LiNd2RuO6 (lithium neodymium ruthenium oxide) [P2_1/c], (1 0 0) slab
functional: r²SCAN
E_surf: 1.17 J/m²

beta-AgAlO2, (1 1 0) slab
functional: r²SCAN
remark: may be polar
E_surf: 1.17 J/m²